Task: estimate the DD-PBE0 on HSE06 geometries result for a Pd substitutional on Si in 4H-silicon carbide in P63mc, No. 186 (4H polytype, charge -1, spin 3/2, on the hexagonal site of Si, about C3v symmetry, nucleus: Si with 4 C at 1.87 to 1.89 Å, 6.18 Å from the atom with the most spin, mean of 3 alike) (remark: the isotropic part lacks core polarization).
Answer: isotropic hyperfine constant a(²⁹Si) -2.34 MHz and ²⁹Si dipolar hyperfine coupling T (A∥ = a_iso + 2T) -0.20 MHz